Simulation summary

RuO₂/o-Hf₀.₅Zr₀.₅O₂/RuO₂ stack in short circuit ((001)-oriented Pca2_1 film, O-terminated (100) electrodes), 8 cation planes thick, ordered alloy, rutile RuO2 strained to fit the film, abrupt single-domain model, polarization counted from cubic fluorite, polarized from bottom to top, with one O vacancy in the outermost layer at the top interface, one per 79 Å², neutral cell by RPBE on r²SCAN+rVV10 geometries (remark: not checked against measurements; an energy is sensitive to spin; the film became distorted at an interface) -> vacancy formation energy (relative to O2 at 0 K, uncorrected) 2.13 eV
wurtzite AlN [P63mc], Si on Al's site next to a vacancy of N, in its lowest form at each charge by DFT-HSE06 (remark: not checked against measurements) -> relaxation volume (charge -1, Fermi level at the valence band top) -0.9 Å³, relaxation volume (charge -1, Fermi level at the conduction band bottom) -7.9 Å³, slope of the formation energy with tensile biaxial strain in the (001) plane (charge -1, Fermi level at the valence band top) 74 meV/%, slope of the formation energy with tensile strain under uniaxial stress along [100] (charge -1, Fermi level at the valence band top, minimum over orientations) -17 meV/%, slope of the formation energy with tensile strain under uniaxial stress along [100] (charge -1, Fermi level at the valence band top, maximum over orientations) 48 meV/%
gas-phase dissociative electron attachment e⁻ + Ru(allyl)Cl(CO)3 → Ru(allyl)(CO)3 + Cl⁻ by B2GP-PLYP-D3(BJ)//ωB97X-D3(BJ) (remark: not checked against measurements) -> thermochemical threshold energy at 0 K -0.04 eV
H2O adsorbed on bare Ni(111), coverage 1.20 per nm², intact by rev-vdW-DF2 (remark: the same calculation in r2SCAN+rVV10 missed its lab check) -> adsorption energy (negative if bound) -0.44 eV
surface reaction AlH(CH₃)₂_ads → Al(CH₃)₂_ads + H_ads on CoAl(110), Al/Co termination by harmonic transition-state theory on rev-vdW-DF2 (remark: this method missed its lab check on barriers; it probably has a faster way to split) -> log10 of the forward rate constant in s⁻¹ (200 °C) 13.0, log10 of the forward rate constant in s⁻¹ (300 °C) 13.1, log10 of the forward rate constant in s⁻¹ (400 °C) 13.1, log10 of the backward rate constant in s⁻¹ (300 °C, per site at unit coverages) 12.4, log10 of the reaction probability per collision from the gas (300 °C) 0.0
H/Si₀.₅Ge₀.₅(100)-(2×1) at a coverage of one H on each dimer atom, etch step (*Ge)(*GeH)(*Si)Si(OH) + H2O(g) → (*Ge)(*Si)Si(OH)2 + *GeH2 (H2O breaking the Si-Ge dimer bond), scission of the 2.46 Å bond at the Si center initially coordinated by one O (1.66 Å), one Si (2.36 Å) and two Ge (2.40, 2.46 Å), 1.22 nm² cell by r²SCAN+rVV10 (remark: one random arrangement of the alloy) -> change in the cell's outward dipole (at the transition state, from the surface before the step) 0.29 e Å, Hirshfeld charge of the reacting Si atom (at the transition state) 0.24 e, Hirshfeld charge of the reacting Ge atom (at the transition state) -0.04 e, Hirshfeld charge of the reacting O atom (at the transition state) -0.14 e, Hirshfeld charge of the reacting H atom (at the transition state) 0.14 e, change in the cell's outward dipole (with the products adsorbed, from the surface before the step) 0.07 e Å
a-SiO₂ with an OH site density of 4.1 sites/nm², reaction [C4H9O3P]H* + Ru(EtCp)2 → [C4H9O3P]Ru(EtCp)* + EtCpH (Ru(EtCp)2 = bis(ethylcyclopentadienyl)ruthenium) at a full inhibitor layer of butylphosphonic acid (bound by BuPO3H2 + OH* → PC4H10O3* + H2O; 3.4 per nm²), supercell area of 1.45 nm² by r²SCAN+rVV10 (remark: not checked against measurements; one patch of a glass that a learned potential made; the slab has a lower form) -> reaction energy (from the separated reactants to the adsorbed products) 0.85 eV
MoO₂(CH₃)I/Mo(111) by rev-vdW-DF2 -> shortest bond from adsorbate Mo to surface Mo 2.61 Å, shortest bond from adsorbate C to surface Mo 2.37 Å, shortest bond from adsorbate I to surface Mo 2.86 Å, shortest bond from adsorbate O to surface Mo 1.86 Å, Mo-C bond length within the adsorbate 2.34 Å, longest C-H bond length within the adsorbate 1.13 Å
gaseous YCl2(OMe)⁻, doublet, anion of: dichloro(methoxo)yttrium by ωB97X-D3(BJ) -> Hirshfeld charge on the Y atom 0.20 e, Hirshfeld charge on each Cl atom -0.41 e, Hirshfeld charge on the methoxo ligand -0.38 e, Hirshfeld spin population on the Y atom 0.94, Hirshfeld spin population on each Cl atom 0.02, Hirshfeld spin population on the methoxo ligand 0.02
tetragonal hafnium gallium antimonide (Hf₂GaSb₃) [P4̄m2], DFT-r2SCAN optimised crystal structure by DFT-PBEsol -> product ρλ of resistivity and mean free path (constant mean free path, along a) 15.1 ×10⁻¹⁶ Ω m², product ρλ of resistivity and mean free path (constant mean free path, along c) 67.1 ×10⁻¹⁶ Ω m², product ρλ of resistivity and mean free path (constant mean free path, from the conductivity's mean over directions) 20.4 ×10⁻¹⁶ Ω m²
cubic PtAl intermetallic [P2₁3], Al monovacancy by LAK + defect scattering theory (remark: not checked against measurements; only the initial slope, as a whole at.% may add far less; spin-orbit coupling would change it) -> residual resistivity in the dilute limit 212 μΩ cm per at.%
4H-SiC, P-H pair (P_C–Hᵢ), 4H polytype, charge +1, spin 1/2, on the hexagonal site of C, about Cs symmetry, nucleus: P with 1 H at 1.72 Å and 4 Si at 2.15 to 2.18 Å, part of the defect, 1.72 Å from the atom with the most spin by DFT-HSE06 (remark: this charge is never the stable one; the isotropic part lacks core polarization) -> isotropic ³¹P hyperfine coupling a 128 MHz, axial ³¹P hyperfine coupling b (A∥ = a + 2b) 19.2 MHz
otherwise H-covered Si(110), reaction CH3* + H* → CH4(g) (recombinative desorption) at two bonded surface atoms (Si-CH3 and Si-H), 1.25 nm² cell by transition-state theory on r²SCAN+rVV10 (remark: this method missed its lab check on barriers) -> log10 of the rate constant of crossing the barrier in s⁻¹ (from the start of the path, 400 °C) -8.5, log10 of the rate constant of crossing the barrier in s⁻¹ (from the start of the path, 600 °C) -3.4, log10 of the rate constant of crossing the barrier in s⁻¹ (from the start of the path, 800 °C) -0.3, log10 of the rate constant of crossing the barrier in s⁻¹ (from the start of the path, 1000 °C) 1.9
I transfer from Al(CH₃CH(CH₂)CH₃)3I* to the Al-terminated γ-TiAl(110) surface to give Al(CH₃CH(CH₂)CH₃)3* and I* by r²SCAN+rVV10//rev-vdW-DF2 (remark: the same calculation in rev-vdW-DF2 missed its lab check; the slab's lower magnetic state isn't used) -> activation barrier from the adsorbed reactant 0.33 eV
surface reaction CN* → C* + N* over the Si-terminated (111) plane of CoSi₂ by harmonic transition-state theory on optB88-vdW//rev-vdW-DF2 (remark: the same calculation in rev-vdW-DF2 missed its lab check on barriers; the surface itself rearranges; a much lower path may exist) -> log10 of the backward rate constant in s⁻¹ (300 °C, per site at unit coverages) 6.3
hexagonal Ru [P6₃/mmc], self-supporting film (orientation (112̄0), thickness 0.27 nm), [11̄00] transport, 2 ML slab, 300 K by RPBE on rescaled r²SCAN geometries (remark: not checked against measurements; functionals differ widely on its moments) -> ballistic conductance per width 3.77 G₀/nm, ballistic conductance per cross-sectional area 1.07 ×10¹⁵ S/m², ratio to the bulk's ballistic conductance per area 0.773, ratio to the bulk's conductivity (at the same constant relaxation time) 0.319, share of the ballistic conductance in the majority spin channel 35 %
[HfCl₃(OH)₃]²⁻ dianion in the aqueous phase, singlet octahedral complex by B3LYP-D4/C-PCM with no outer waters -> highest harmonic wavenumber 3829 cm-1
cubic BAs, substitutional Co impurity at the B site, growth conditions chosen to minimise the dopant's formation energy, chemical potentials of -1.16 eV (Co) and -0.24 eV (B) referenced to the elements by r²SCAN with HSE06 band edges (remark: not checked against measurements) -> formation energy with Fermi level at valence band top (charge +1) 2.62 eV, formation energy with Fermi level at valence band top (charge 0) 2.91 eV, formation energy with Fermi level at valence band top (charge -1) 3.75 eV, formation energy with Fermi level at valence band top (charge -2) 5.91 eV, formation energy with Fermi level in mid gap 2.84 eV
bare wurtzite ZnO(10-10), ligand transfer O* + CF4 → O-CF3* + F*, which hands F to a top Zn atom (originally bonded to 3 O), 1.34 nm² cell by ωB97M-V//r²SCAN+rVV10 (remark: not checked against measurements) -> adsorption energy before reaction (negative if bound) -0.31 eV, reaction energy (from the separated reactants to the product) -1.78 eV
the gas-phase ion-pair formation e⁻ + VO(NH2) → VO⁺ + NH2⁻ + e⁻ by B2GP-PLYP-D3(BJ)//ωB97X-D3(BJ) (remark: not checked against measurements) -> thermochemical threshold energy at 0 K 9.87 eV
B at the Σ7 (321)[-111] symmetric tilt grain boundary in fcc Rh, interstitial, 3.7 solute atoms per nm² by r²SCAN + Landauer transport (remark: this method missed its lab check on pure metals' clean boundaries; may not be converged) -> specific resistance added to the clean boundary's -0.023 fΩ m², specific resistance 0.480 fΩ m², mean electron reflection probability 52.6 %, Landauer conductance per area 1.096 ×10¹⁵ S/m²
a-InGaZnO₄, O atom (bonded to 3 Ga; 3.35 Å from the defect) at interstitial H (charge -1; as H on metal; nearest metals In at 1.8 Å, Zn at 2.0 Å, Ga at 2.9 Å, Ga at 3.0 Å and Ga at 3.2 Å) by HSE06 on r²SCAN geometries (remark: such values missed their lab check; a learned potential made the glass; usually not the lowest form at this charge; includes a lasting rearrangement of the glass) -> quadrupole coupling C_Q of ¹⁷O 4.13 MHz
one He atom on free-standing pristine monolayer 1T-PtSe2 by RPBE-D3(0) on r²SCAN+rVV10 geometries (remark: r2SCAN+rVV10 missed its lab check on the few such cases measured; bonds of the sheet break open; partly strain, at r2SCAN+rVV10's lattice constant) -> energy relative to the free gas (at the transition state for passing through) 4.13 eV, barrier to pass through the sheet from its physisorption well 4.15 eV
the gas-phase protolysis RuF5 + N2H4 → Ru(NH2NH)F4 + HF by PW6B95-D3(BJ)//ωB97X-D3(BJ) (remark: the same calculation in ωB97M-V missed its lab check on activation energies) -> activation enthalpy at 298 K (from separated reactants, quartet path) -107.4 kJ/mol
cubic Y2O3 [Ia-3], interstitial H next to interstitial H, charge 0 by DFT-r2SCAN -> Bader charge of O (one atom 4.7 Å from the defect's centre) -1.47 e, Bader charge of O (one atom 4.9 Å from the defect's centre) -1.47 e, Bader charge of O (one atom 5.9 Å from the defect's centre) -1.46 e
Rh adatom on single-layer 1T-PtSe₂, adsorption only, no surface reaction by rev-vdW-DF2 (remark: the same calculation in r2SCAN+rVV10 missed its lab check) -> binding energy against the free atom (positive if bound) 3.38 eV
ZrO₂ (amorphous), reaction Zr-O + H2 → Zr-H + H-O of one molecule with one Zr-O bond, for cleavage of one 2.16 Å bond chosen for its low final-state energy, with attack on Zr bound to 6 O and the leaving O bridging 3 Zr at 101° and 102° to the cleaved bond by PBE0-D3(BJ) on r²SCAN+rVV10 geometries (remark: a learned potential made the glass) -> computed gap of the cell at Γ (before the molecule comes) 5.95 eV, computed gap of the cell at Γ (with the molecule beside it, before it reacts) 5.84 eV
surface reaction CH₂NH_ads → CHNH_ads + H_ads on Ti₅Si₃(0001), Si/Ti termination by rev-vdW-DF2 (remark: this method missed its lab check; the program warned about an electronic state) -> activation barrier from the adsorbed reactant 0.45 eV, energy of the transition state relative to the gas-phase reactant -2.38 eV
aqueous cleavage of the Si-O bond of SiF2-O in the ring SiF2O(SiH2O)4 (a cluster model of SiO2) by HF2⁻, explicit solvation by 3 further H2O, 1 mol dm⁻³ etchant, by an associative mechanism by ωB97M-V/SMD//B3LYP-D4 (remark: this method missed its lab check; in ωB97M-V/SMD it lies below a neighboring minimum, so is no barrier from that side) -> Gibbs energy of the third transition state relative to the separated reactants (H transfer, 25 °C) -17.1 kJ/mol
cubic Cu [Fm3̄m], Al-S complex formed by replacing two Cu atoms with one Al and one S, supercell of 108 sites, relaxed pair distance 5.13 Å, unrelaxed 5.05 Å, 1 shared host neighbour by DFT-r2SCAN -> shortest S-Cu distance 2.51 Å, displacement of S off the lattice site 0.07 Å
As dangling bond with mixed Al/Ga/In back bonds (one of each) near the As-terminated In₀.₅Ga₀.₅As(001)/Al₂O₃ interface, 1.0 Å into the In0.5Ga0.5As from interface 2, the lower As-terminated (001) face of In0.5Ga0.5As against Al2O3, total charge 0, reaction: As-H + HF → As-F + H2 by HISS (remark: one path at one site in one model; an end point may not be fully relaxed; not checked against measurements) -> energy of the final state relative to the neutral passivated site alone and HF in the gas 1.04 eV, reaction energy from separated reactants to separated products 0.54 eV
amorphous In-Ga oxide (In:Ga = 1:1), O atom (bonded to 1 In and 2 Ga; 3.54 Å from the defect) at an O vacancy (charge 0; the missing O was bonded to 2 In and 1 Ga; nearest metals In at 1.8 Å, In at 2.3 Å, Ga at 3.0 Å, Ga at 3.1 Å and Ga at 3.3 Å) by LAK on r²SCAN geometries (remark: such values missed their lab check; a learned potential made the glass) -> quadrupole coupling C_Q of ¹⁷O 5.63 MHz